{"formula": "AgIn2SnSr", "sg": "I4mm", "xc": "DFT (r2SCAN)", "bulk modulus K [GPa]": 49}
{"formula": "Ba4S2Sb (110) surface", "sg": "Cmcm", "case": "8.9 Å thick", "xc": "DFT (PBEsol)", "surface energy per unit area [J/m²]": 0.52}
{"formula": "Ga2TiZr2 (100) surface", "sg": "P4/mbm", "case": "10.5 Å thick", "xc": "DFT (r2SCAN)", "surface energy per unit area [J/m²]": 2.18}
{"formula": "Ge6Rh7Sc4", "sg": "Im-3m", "case": "substitutional Si impurity at the Ge site, 1/12 substitution", "xc": "r²SCAN+SOC", "density of states within about 0.4 eV of the Fermi energy [states/eV per atom]": 0.410}